First-principles data

Formula; Symmetry; Method; Shear modulus (Hill average) [GPa]; Young's modulus (Hill average) [GPa]; Elastic constant C11 [GPa]; Elastic constant C12 [GPa]; Elastic constant C44 [GPa]; Poisson's ratio (Hill average)
cubic intermetallic SrAgBi; F-43m; r²SCAN; 19.73; 51.35; 72.21; 28.52; 18.44; 0.301